First-principles data

GLLB-SC run on rhombohedral Na2AgTlF6 in R3, under 2.5 GPa pressure (remark: doubtful) finished: hole mass (harmonic mean over directions) = 5.613 m_e
PBEsol run on cubic Mn2CoIn in F-43m, biaxially strained by +2.4% in the (001) plane (remark: doubtful) finished: theoretical band gap = 0.00 eV
PBEsol run on orthorhombic CoGe2 in Cmce finished: bulk modulus = 147 GPa
r²SCAN run on Ba2SrFeS6 in I4/m finished: formation energy = -1.34 eV per atom